First-principles data

[DD-RSH-CAM with spin-orbit coupling] Mg2CdZnS4 (I-42m): theoretical difference between the lowest direct and fundamental band gaps (E_dir − Eg) in DD-RSH-CAM = 0.00 eV
[DD-RSH-CAM with spin-orbit coupling] luzonite-type In0.25Ga0.75P: theoretical difference between the lowest direct and fundamental band gaps (E_dir − Eg) in DD-RSH-CAM = 0.00 eV
[DD-RSH-CAM] wurtzite SiC: theoretical difference between the lowest direct and fundamental band gaps (E_dir − Eg) in DD-RSH-CAM = 1.85 eV
[DD-RSH-CAM with spin-orbit coupling] Cs2TiTe3O12 (R-3m): theoretical difference between the lowest direct and fundamental band gaps (E_dir − Eg) in DD-RSH-CAM = 0.31 eV
[DD-RSH-CAM with spin-orbit coupling] Ag3AsSe3 (R3c): theoretical difference between the lowest direct and fundamental band gaps (E_dir − Eg) in DD-RSH-CAM = 0.50 eV
[DD-RSH-CAM with spin-orbit coupling] Cs3In2Cl9 (R-3c): theoretical difference between the lowest direct and fundamental band gaps (E_dir − Eg) in DD-RSH-CAM = 0.00 eV
[DD-RSH-CAM with spin-orbit coupling] BaZrTeO6 (P-31c): theoretical difference between the lowest direct and fundamental band gaps (E_dir − Eg) in DD-RSH-CAM = 0.00 eV
[DD-RSH-CAM with spin-orbit coupling] RbSbSe2 (P-1): theoretical difference between the lowest direct and fundamental band gaps (E_dir − Eg) in DD-RSH-CAM = 0.10 eV
[DD-RSH-CAM] C5N4 (R3c): theoretical difference between the lowest direct and fundamental band gaps (E_dir − Eg) in DD-RSH-CAM = 0.05 eV
[DD-RSH-CAM with spin-orbit coupling] K2CuTaSe4 (Fddd): theoretical difference between the lowest direct and fundamental band gaps (E_dir − Eg) in DD-RSH-CAM = 0.07 eV
[DD-RSH-CAM with spin-orbit coupling] CuAu-type In0.5Ga0.5As: theoretical difference between the lowest direct and fundamental band gaps (E_dir − Eg) in DD-RSH-CAM = 0.00 eV
[DD-RSH-CAM with spin-orbit coupling] CsK2Sb (Fm-3m): theoretical difference between the lowest direct and fundamental band gaps (E_dir − Eg) in DD-RSH-CAM = 0.00 eV
[DD-RSH-CAM with spin-orbit coupling] CaIn2P2 (P63/mmc): theoretical difference between the lowest direct and fundamental band gaps (E_dir − Eg) in DD-RSH-CAM = 0.08 eV
[DD-RSH-CAM with spin-orbit coupling] Cs3GeTe3 (C2/c): theoretical difference between the lowest direct and fundamental band gaps (E_dir − Eg) in DD-RSH-CAM = 0.00 eV
[DD-RSH-CAM with spin-orbit coupling] AgMg2AlS4 (Pmn21): theoretical difference between the lowest direct and fundamental band gaps (E_dir − Eg) in DD-RSH-CAM = 0.05 eV
[DD-RSH-CAM with spin-orbit coupling] NaBiO2 (C2/c): theoretical difference between the lowest direct and fundamental band gaps (E_dir − Eg) in DD-RSH-CAM = 0.00 eV
[DD-RSH-CAM with spin-orbit coupling] ZnInAsTe (R3m): theoretical difference between the lowest direct and fundamental band gaps (E_dir − Eg) in DD-RSH-CAM = 0.00 eV
[DD-RSH-CAM with spin-orbit coupling] chalcopyrite AgAlSe2: theoretical difference between the lowest direct and fundamental band gaps (E_dir − Eg) in DD-RSH-CAM = 0.00 eV
[DD-RSH-CAM with spin-orbit coupling] Sr2CaP2 (Cmc21): theoretical difference between the lowest direct and fundamental band gaps (E_dir − Eg) in DD-RSH-CAM = 0.00 eV
[DD-RSH-CAM] Li4C3 (C2/m): theoretical difference between the lowest direct and fundamental band gaps (E_dir − Eg) in DD-RSH-CAM = 1.29 eV
[DD-RSH-CAM with spin-orbit coupling] Ba5Ga6O14 (Cmc21): theoretical difference between the lowest direct and fundamental band gaps (E_dir − Eg) in DD-RSH-CAM = 0.10 eV
[DD-RSH-CAM with spin-orbit coupling] GaGeSe (R-3m): theoretical difference between the lowest direct and fundamental band gaps (E_dir − Eg) in DD-RSH-CAM = 0.00 eV
[DD-RSH-CAM with spin-orbit coupling] Rb2AgVSe4 (Fddd): theoretical difference between the lowest direct and fundamental band gaps (E_dir − Eg) in DD-RSH-CAM = 0.33 eV
[DD-RSH-CAM with spin-orbit coupling] ordered Mg0.5Zn0.5S (P-4m2): theoretical difference between the lowest direct and fundamental band gaps (E_dir − Eg) in DD-RSH-CAM = 0.00 eV